Within r²SCAN, Na(Cu)-H(i) in cuprite Cu2O (charge +1, atom: Cu with 2 O at 1.98 to 1.99 Å and 2 Cu at 2.37 to 2.58 Å, 2.6 Å from the defect) is found to have a Cu Bader charge q (ground state) of 0.46 e and a Bader charge difference Δq of Cu (defective minus pristine crystal) of -0.09 e.
A surface Cu atom (bonded to 8 Cu, and to N of the adsorbate; 0.1 Å above the adsorbate-free surface's top heavy atom) beside intact adsorbed aniline on clean Cu(100) (θ = 0.99 nm⁻²) was studied in r2SCAN on r2SCAN+rVV10 geometries, where its ground-state q_Bader(Cu) equals 0.12 e and its final-state partial charge on Cu from Bader analysis, including the charge of the core hole equals 0.60 e.
Within r²SCAN, Cu interstitial in a-Ga2O3 (defect charge +1, ensemble average over cells) (remark: a learned potential made the glass) is found to have a Bader charge on the copper (Cu) atom at the migration transition state of 0.67 e, a transition-state total magnetic moment for migration of 0.0 μB, a nearest-neighbor distance of Cu at the transition state of migration of 1.98 angstrom and a distortion energy of the amorphous matrix at the saddle point for migration of 1.14 eV.
Sc(Hf)-Cu(i) in monoclinic HfO2 (charge 0, atom: Cu with 5 O at 2.00 to 2.25 Å, 1 Sc at 2.44 Å and 2 Hf at 2.65 to 2.82 Å, part of the defect) was studied in r²SCAN, where its Cu Bader charge q (ground state) equals 0.67 e.
Within r²SCAN, Cu(i) in ZrSi2 in Cmcm, #63 is found to have a net Bader charge of copper of -0.81 e, a local magnetic moment on Cu of 0 μB, a trace of the relaxation volume tensor of 11.1 Å³, a d_min(Cu-Si) of 2.27 angstrom and a d_min(Cu-Zr) of 2.92 angstrom.